Computed values

[r²SCAN+rVV10 shifted to the HSE06 gap] C13H14N6O3 (space group P-1): n∞ = 1.71, ε_inf = 2.93, refractive index at a wavelength of 589 nm = 1.75, optical anisotropy Δn in the long-wavelength limit = 0.249, Δn at 589 nm = 0.274, Abbe value = 25
[DFT-r2SCAN] BaGa (space group Pnma): volume per atom = 35.1 Å^3/atom
[r²SCAN+U] YTi(PO4)2 (space group C2): VBM offset between the two spin channels = 2.23 eV, opposite-spin conduction band edge above the CBM = 0.62 eV
[DFT-r2SCAN] YSc5Ni6 (space group Cmmm): CIELAB lightness L* = 66, color coordinate a* = 4, CIELAB b* (+ yellow, − blue) = -3, C* (CIELAB color) = 5